Computed values

Q: What does optB88-vdW//rev-vdW-DF2 give for the reaction RhCl(PF3)2* + B* → Rh(PF3)2* + BCl* on Rh(211) precovered with 11.2 B per nm² (surface cell area 1.78 nm²) (remark: the same calculation in rev-vdW-DF2 missed its lab check on clean surfaces' barriers; the clean surface was searched harder than the layer; the clean surface's cell may differ in width)?
A: The energy of the transition state less that on the clean surface, both relative to the gas is 0.40 eV.

Q: What does rev-vdW-DF2 give for Si3H8* → SiH3SiH2SiH2* + H* on Co/Si-terminated CoSi(100) with 1.9 Cp/nm² preadsorbed (surface cell area 1.56 nm²) (remark: this method missed its lab check on clean surfaces' barriers; the clean surface's cell may differ in width; the clean surface's value is doubtful)?
A: The energy of the transition state less that on the clean surface, both relative to the gas is 0.40 eV.

Q: What does RPBE//rev-vdW-DF2 give for the reaction RuOF4* + Al* → RuOF3* + AlF* on Ru(0001) precovered with 13.8 Al per nm² (surface cell area 1.02 nm²) (remark: the barrier may be too high, as the path starts above the reactants' lowest state; the barrier may be too low, as DFT didn't follow the whole path; the clean surface was searched harder than the layer)?
A: The energy of the transition state less that on the clean surface, both relative to the gas is -0.95 eV.

Q: What does optB88-vdW//rev-vdW-DF2 give for the elementary step Mo(C6H6)(CO)3* → Mo(CO)3* + C6H6* on Mo(110) at an H precoverage of 11.4 nm⁻² (surface cell area 1.75 nm²) (remark: the same calculation in rev-vdW-DF2 missed its lab check on clean surfaces' barriers; the surface itself rearranges; only an estimate, as no saddle converged; the clean surface's value is doubtful)?
A: The energy of the transition state less that on the clean surface, both relative to the gas is 4.00 eV.

Q: What does optB88-vdW//rev-vdW-DF2 give for the reaction Al(CH3)3* → Al(CH3)2* + CH3* on Al/Ni-terminated NiAl(110) precovered with 1.2 dmap per nm² (1.64 nm² cell, dmap: 1-dimethylamino-2-propoxide) (remark: the same calculation in rev-vdW-DF2 missed its lab check on clean surfaces' barriers; counts from the reactant's rearranged layer; the top may be too high, as its layer is in a higher form than the reactant's; the search may have missed a lower arrangement of the layer; it binds differently on the clean surface; the clean surface's cell may differ in width)?
A: The energy of the transition state less that on the clean surface, both relative to the gas is 0.16 eV.

Q: What does rev-vdW-DF2 give for the reaction Ir(C2H4)2(acac)* → Ir(C2H4)(acac)* + C2H4* on Ir(111) precovered with 2.5 acac per nm² (1.61 nm² cell, acac: acetylacetonate) (remark: this method missed its lab check on clean surfaces' barriers; the barrier may be far too high, as the path may not begin at the reactant's lowest pose; it binds differently on the clean surface; the clean surface's value is doubtful)?
A: The energy of the transition state less that on the clean surface, both relative to the gas is 2.85 eV.

Task: estimate the rev-vdW-DF2 result for the reaction SiCl* → Cl* + Si* on Ni-terminated δ-Ni2Si(100) (axes b < a < c) precovered with 3.8 SiCl per nm² (1.05 nm² cell) (remark: this method missed its lab check on clean surfaces' barriers; the clean surface's value is doubtful).
Answer: energy of the transition state less that on the clean surface, both relative to the gas 0.10 eV